DFT results

formula, space group, case, theory, remark, result
MgCdHg4Te6, No. 156, +0.5% isotropic strain within the (0001) plane, MN15, -, computed Eg^dir 1.200 eV
ZrGeO4, No. 88, +1.5% isotropic strain within the (001) plane, DFT-PBEsol, -, computed E_gap 3.71 eV
TaAgGe2, No. 129, -, TM, -, DOS within ~0.2 eV of EF 0.318 states/eV per atom
Mo3Bi, No. 223, -, PET-OMAD-S (machine-learned potential), without LO-TO splitting, top zone-centre optical mode 222 cm⁻¹